Calculated properties

- tetragonal Y5Si4 in No. 92: r2SCAN average Bader volume of Y 17.2 Å³, average Bader volume of Si 31.1 Å³
- monoclinic Ca2AuSn2 in No. 12: r2SCAN average Bader volume of Ca 15.3 Å³, average Bader volume of Au 31.3 Å³, average Bader volume of Sn 35.3 Å³
- orthorhombic K2NaSnAs2 in No. 72: r2SCAN+rVV10 average Bader volume of K 24.5 Å³, average Bader volume of Na 10.1 Å³, average Bader volume of Sn 26.2 Å³, average Bader volume of As 46.5 Å³
- orthorhombic SrMgZn10 in No. 47: r2SCAN average Bader volume of Sr 18.3 Å³, average Bader volume of Mg 7.9 Å³, average Bader volume of Zn 17.9 Å³
- monoclinic Ba4O3F2 in No. 12: r2SCAN average Bader volume of Ba 26.0 Å³, average Bader volume of O 19.1 Å³, average Bader volume of F 17.8 Å³
- monoclinic Y6PtP2Se3 in No. 12: r2SCAN average Bader volume of Y 15.5 Å³, average Bader volume of Pt 34.6 Å³, average Bader volume of P 30.8 Å³, average Bader volume of Se 32.3 Å³
- monoclinic Tl4TeSe4 in No. 12: r2SCAN+rVV10 average Bader volume of Tl 30.0 Å³, average Bader volume of Te 22.8 Å³, average Bader volume of Se 29.7 Å³
- monoclinic CaRuF5 in No. 15: r2SCAN average Bader volume of Ca 11.7 Å³, average Bader volume of Ru 12.8 Å³, average Bader volume of F 15.8 Å³
- monazite neodymium orthophosphate: r2SCAN average Bader volume of Nd 15.8 Å³, average Bader volume of P 2.7 Å³, average Bader volume of O 13.8 Å³
- cubic K2HgPo in No. 225: r2SCAN+rVV10 average Bader volume of K 22.1 Å³, average Bader volume of Hg 41.4 Å³, average Bader volume of Po 58.4 Å³
- rhombohedral RaGa2Sb2O7 in No. 155: r2SCAN average Bader volume of Ra 30.7 Å³, average Bader volume of Ga 9.0 Å³, average Bader volume of Sb 25.4 Å³, average Bader volume of O 17.8 Å³
- SnSbF5 in Cc: r2SCAN average Bader volume of Sn 23.9 Å³, average Bader volume of Sb 18.6 Å³, average Bader volume of F 15.3 Å³
- filled skutterudite LaRu4As12 in Im-3: r2SCAN average Bader volume of La 20.9 Å³, average Bader volume of Ru 16.5 Å³, average Bader volume of As 18.8 Å³
- monoclinic BaSr6Mg2 in No. 12: r2SCAN average Bader volume of Ba 42.8 Å³, average Bader volume of Sr 43.2 Å³, average Bader volume of Mg 70.8 Å³
- orthorhombic Zr2TiRh2In3 in No. 38: r2SCAN average Bader volume of Zr 14.6 Å³, average Bader volume of Ti 11.4 Å³, average Bader volume of Rh 22.1 Å³, average Bader volume of In 23.1 Å³
- cubic Nb3Sb in No. 223: r2SCAN average Bader volume of Nb 16.8 Å³, average Bader volume of Sb 23.2 Å³
- hexagonal CaTa6Sn6 in No. 191: r2SCAN average Bader volume of Ca 13.6 Å³, average Bader volume of Ta 18.3 Å³, average Bader volume of Sn 25.8 Å³
- NbPdSe5 in Cmcm: r2SCAN+rVV10 average Bader volume of Pd 15.6 Å³, average Bader volume of Nb 12.5 Å³, average Bader volume of Se 25.9 Å³
- Au14SnGe in Amm2: r2SCAN average Bader volume of Au 18.2 Å³, average Bader volume of Sn 16.9 Å³, average Bader volume of Ge 15.8 Å³
- monoclinic Na2BiCrSe4 in No. 10: r2SCAN average Bader volume of Na 9.9 Å³, average Bader volume of Bi 22.7 Å³, average Bader volume of Cr 11.7 Å³, average Bader volume of Se 34.6 Å³
- Y12Co6Ga in Im-3: r2SCAN average Bader volume of Y 20.0 Å³, average Bader volume of Co 26.0 Å³, average Bader volume of Ga 43.5 Å³
- monoclinic K2BaThO4 in No. 10: r2SCAN average Bader volume of K 20.7 Å³, average Bader volume of Ba 24.6 Å³, average Bader volume of Th 19.2 Å³, average Bader volume of O 17.8 Å³
- FeCo6Al5 in Cmmm: r2SCAN average Bader volume of Fe 10.7 Å³, average Bader volume of Co 16.7 Å³, average Bader volume of Al 5.1 Å³
- La3Cu9Zn2 in Immm: r2SCAN average Bader volume of La 21.2 Å³, average Bader volume of Cu 16.3 Å³, average Bader volume of Zn 15.3 Å³